DFT results

Task: estimate the DFT-HSE06 result for the F$_\text{O}$–N$_\text{O}$ complex in cubic Y$_2$O$_3$ (charge -1, spin 1/2, about C1 symmetry, nucleus: Y with 5 O at 2.22 to 2.35 Å and 1 F at 2.43 Å, 4.02 Å from the atom with the most spin) (remark: hardly checked against measurements for such a metal; this charge is never the stable one; the orbital term is left out, and may be large; the isotropic part lacks core polarization).
Answer: ⁸⁹Y Fermi contact coupling a$_{iso}$ -32.3 MHz and anisotropic ⁸⁹Y hyperfine parameter b (A∥ = a + 2b) -3.44 MHz